| crystal | space group | method | remark | ΔE$_f$ [eV atom⁻¹] |
|---|---|---|---|---|
| SnSrS$_2$F | P4/nmm, #129 | r²SCAN | - | -1.98 |
| In2Ga2Se3Te | Pm | vdW-DF | - | -0.53 |
| Ga$_3$CuAu$_4$La$_2$ | P-4m2, #115 | LDA | - | -0.65 |
| V$_3$NbTe$_8$ | R-3m, #166 | r2SCAN+D3(BJ) | - | -0.44 |
| RuIrCo3 | Imm2 | BEEF-vdW | doubtful: it includes the strain energy of another functional's geometry | 0.15 |
| SrMn2C2 | I4/mmm | SevenNet-l3i5 (machine-learned potential) | - | -0.15 |
| BaAg2GeS4 | I-42m | GGA-PBEsol | - | -0.80 |
| Al$_{18}$Ni$_3$Ti$_2$Ta | C2, #5 | r²SCAN | - | -0.30 |
| CaF2-type UN$_2$ | - | LDA+SOC | - | -1.70 |
| Sc$_3$Mg$_5$ | I4/mmm, #139 | r²SCAN | - | -0.05 |
| ZrGeSSe$_3$ | P1, #1 | rev-vdW-DF2 | - | -0.75 |
| SrCuSeF | P4/nmm | HSE06 | - | -2.23 |
| BiCs$_4$SbO$_5$ | Cm, #8 | MACE-MPA-0+D3(BJ) (machine-learned potential) | - | -1.60 |
| NbTa$_2$Hf$_9$O$_3$ | P-3m1, #164 | SevenNet-l3i5 (machine-learned potential) | - | -0.82 |
| ordered CaAl$_{0.5}$Ga$_{3.5}$ | C222, #21 | optB88-vdW | doubtful: it includes the strain energy of another functional's geometry | -0.38 |
| Cu$_3$Sr$_2$O$_5$ | Cmmm, #65 | GGA-PBEsol | - | -1.55 |